DFT results

With r2SCAN on r2SCAN+rVV10 geometries, we obtain for an O atom (bonded to C) of intact adsorbed CoCp(CO)2 on fluorinated monoclinic HfO₂(1̄11) surface (18.3 F/nm²) (areal coverage of 0.76 per square nanometer) (remark: the surface is metastable, as it has a lower form; a bond of the surface opens) a Bader charge of O (ground state) of -1.13 e, a Bader charge of O (with the core hole, counting its charge) of -0.66 e and an adsorbate's gain of Bader electrons with the core hole (which overstates the charge transfer) of 0.07. Calculations on a surface O atom (bonded to Si, and to In of the adsorbate; 0.3 Å below the adsorbate-free surface's top heavy atom) beside the adsorbed product of the step O-InMe2* → O-In(CH2)* + CH4 (earlier: InMe3 binds at O-H and loses Me as CH4) on α-cristobalite SiO₂(101) with 4.9 Q³ silanols/nm² (areal coverage of 0.61 per square nanometer) with r2SCAN on r2SCAN+rVV10 geometries (remark: the product may have lower forms) yield a Bader charge of O (ground state) of -1.46 e and a Bader charge of O (with the core hole, counting its charge) of -0.85 e. Calculations on a surface O atom (bonded to 2 Al; accepting an H bond from N; 2.4 Å below the adsorbate-free surface's top heavy atom) beside reacted Mo(NtBu)2(NMe2)2 (turned into C12H31MoN4 (with H from the slab, on O)) on amorphous Al₂O₃ bearing 7.2 OH groups per square nanometer (areal coverage of 0.45 per square nanometer) with r2SCAN on r2SCAN+rVV10 geometries (remark: one small patch, and a learned potential made the glass; the surface is metastable, as it has a lower form; other products may be lower) yield a Bader charge of O (ground state) of -1.62 e and a Bader charge of O (with the core hole, counting its charge) of -0.92 e. Calculations on an O atom (bonded to H and C, and to La of the surface; donating an H bond to O) of intact adsorbed HCOOH on hydroxylated h-La₂O₃(0001) with 10.0 OH nm⁻² (areal coverage of 0.83 per square nanometer) with r2SCAN on r2SCAN+rVV10 geometries (remark: one of several forms of this termination; the surface is metastable, as it has a lower form; at best metastable, as a reacted form is lower; a bond of the surface opens) yield a Bader charge of O (ground state) of -1.26 e. Calculations on a Sr–Si defect pair (Sr_Zr–Si_Zr) in monoclinic zirconia in P2₁/c (charge state -2) with r²SCAN yield a Bader charge of O (one atom 4.0 Å from the defect's centre) of -1.35 e, a Bader charge of O (one atom 4.1 Å from the defect's centre) of -1.31 e, a Bader charge of O (one atom 4.5 Å from the defect's centre) of -1.34 e, a Bader charge of Zr (one atom 4.6 Å from the defect's centre) of 2.63 e and a Bader charge of Zr (one atom 4.7 Å from the defect's centre) of 2.65 e.